Calculated properties

formula, functional, remark, result
RbSmSe2(0001)/WSe2(0001) interface, r2SCAN+rVV10 with HSE06 band edges, 4f levels left out, valence band discontinuity ΔEv (positive if higher in RbSmSe2) 1.10 eV; conduction band discontinuity ΔEc (positive if higher in RbSmSe2) 2.20 eV
"Fm-3m MnO(100) on F-43m CuI(110), fit 2", r2SCAN+rVV10 with HSE06 band edges, -, valence band discontinuity ΔEv (positive if higher in MnO) 0.631 eV; conduction band discontinuity ΔEc (positive if higher in MnO) 1.08 eV
LaSF(001)/As2Te3(100) interface, r2SCAN+rVV10 with HSE06 band edges, -, valence band discontinuity ΔEv (positive if higher in LaSF) -1.80 eV; conduction band discontinuity ΔEc (positive if higher in LaSF) -0.108 eV
CeO2(111)/ZrS2(0001) interface, r2SCAN+rVV10 with HSE06 band edges, -, valence band discontinuity ΔEv (positive if higher in CeO2) -0.271 eV; conduction band discontinuity ΔEc (positive if higher in CeO2) 1.54 eV
"SnO2(110)/Na2HgO2(001) interface, lattice match 2", r2SCAN+rVV10 with HSE06 band edges, -, valence band discontinuity ΔEv (positive if higher in SnO2) -1.98 eV; conduction band discontinuity ΔEc (positive if higher in SnO2) -1.91 eV
SrGd2O4(100)/Y2Ge2O7(100) interface, r2SCAN+rVV10 with HSE06 band edges, 4f levels left out, valence band discontinuity ΔEv (positive if higher in SrGd2O4) 2.30 eV; conduction band discontinuity ΔEc (positive if higher in SrGd2O4) 1.56 eV
I-42d CuGaS2(110) on Fm-3m LiBr(110), r2SCAN+rVV10 with HSE06 band edges, -, valence band discontinuity ΔEv (positive if higher in CuGaS2) 2.13 eV; conduction band discontinuity ΔEc (positive if higher in CuGaS2) -1.82 eV
Rb2Se(110)/CuInS2(110) interface, r2SCAN+rVV10 with HSE06 band edges, -, valence band discontinuity ΔEv (positive if higher in Rb2Se) -0.638 eV; conduction band discontinuity ΔEc (positive if higher in Rb2Se) 0.804 eV
LiRhO2(0001)/TaBO4(100) interface, r2SCAN+rVV10 with HSE06 band edges, -, valence band discontinuity ΔEv (positive if higher in LiRhO2) 3.63 eV; conduction band discontinuity ΔEc (positive if higher in LiRhO2) 1.72 eV
I4/mmm Bi2O2Te(103) on R-3m KBiS2(10-14), r2SCAN+rVV10 with HSE06 band edges, -, valence band discontinuity ΔEv (positive if higher in Bi2O2Te) 1.12 eV; conduction band discontinuity ΔEc (positive if higher in Bi2O2Te) -0.369 eV
Sb2S3(100)/FeS2(100) interface, r2SCAN+rVV10 with HSE06 band edges, -, valence band discontinuity ΔEv (positive if higher in Sb2S3) 0.467 eV; conduction band discontinuity ΔEc (positive if higher in Sb2S3) 0.0132 eV
ferroelectric orthorhombic HfO2(210)/Nb2O5(100) interface, r2SCAN+rVV10 with HSE06 band edges, -, valence band discontinuity ΔEv (positive if higher in HfO2) 0.688 eV; conduction band discontinuity ΔEc (positive if higher in HfO2) 2.62 eV
P63/mmc MoSe2(0001) on P63mc CdSe(0001)A, r2SCAN+rVV10 with HSE06 band edges, -, valence band discontinuity ΔEv (positive if higher in MoSe2) 0.116 eV; conduction band discontinuity ΔEc (positive if higher in MoSe2) 0.0596 eV
Pn-3m Ag2O(100) on P63/mmc InSe(0001), r2SCAN+rVV10 with HSE06 band edges, -, valence band discontinuity ΔEv (positive if higher in Ag2O) 0.631 eV; conduction band discontinuity ΔEc (positive if higher in Ag2O) 0.540 eV
"cubic ZnS(110)/BaSrTi2O6(110) [perovskite (100)] interface, lattice match 2", r2SCAN+rVV10 with HSE06 band edges, -, valence band discontinuity ΔEv (positive if higher in ZnS) 1.71 eV; conduction band discontinuity ΔEc (positive if higher in ZnS) 1.81 eV
SrMg2Sb2(0001)/tetragonal PbTiO3(100) interface, r2SCAN+rVV10 with HSE06 band edges, -, valence band discontinuity ΔEv (positive if higher in SrMg2Sb2) 2.44 eV; conduction band discontinuity ΔEc (positive if higher in SrMg2Sb2) 0.875 eV
Pnma MoO3(100) on C2/m Sb2AsS2(20-1), r2SCAN+rVV10 with HSE06 band edges, -, valence band discontinuity ΔEv (positive if higher in MoO3) -3.00 eV; conduction band discontinuity ΔEc (positive if higher in MoO3) -0.406 eV
GaP(110)/RbYS2(10-11) interface, r2SCAN+rVV10 with HSE06 band edges, -, valence band discontinuity ΔEv (positive if higher in GaP) -0.0268 eV; conduction band discontinuity ΔEc (positive if higher in GaP) -1.04 eV
trigonal SiO2(10-10)/Cr2O3(01-12) interface, r2SCAN+rVV10 with HSE06 band edges, -, valence band discontinuity ΔEv (positive if higher in SiO2) -1.62 eV; conduction band discontinuity ΔEc (positive if higher in SiO2) 1.70 eV
As2Te3(100)/MoSe2(0001) interface, r2SCAN+rVV10 with HSE06 band edges, -, valence band discontinuity ΔEv (positive if higher in As2Te3) 0.485 eV; conduction band discontinuity ΔEc (positive if higher in As2Te3) -0.252 eV
Sb2Te2Se(0001)/orthorhombic BiVO4(010) interface, r2SCAN+rVV10 with HSE06 band edges, -, valence band discontinuity ΔEv (positive if higher in Sb2Te2Se) 3.01 eV; conduction band discontinuity ΔEc (positive if higher in Sb2Te2Se) -0.338 eV
"Fm-3m Na2O(110) on F-43m AlP(110), fit 2", r2SCAN+rVV10 with HSE06 band edges, -, valence band discontinuity ΔEv (positive if higher in Na2O) -2.72 eV; conduction band discontinuity ΔEc (positive if higher in Na2O) -1.39 eV
F-43m GaP(110) on Pn-3m Cu2O(110), r2SCAN+rVV10 with HSE06 band edges, -, valence band discontinuity ΔEv (positive if higher in GaP) -0.0461 eV; conduction band discontinuity ΔEc (positive if higher in GaP) 0.214 eV
"ZnIn2Se4(001)/PbZrO3(001) interface, lattice match 2", r2SCAN+rVV10 with HSE06 band edges, -, valence band discontinuity ΔEv (positive if higher in ZnIn2Se4) 1.07 eV; conduction band discontinuity ΔEc (positive if higher in ZnIn2Se4) -0.646 eV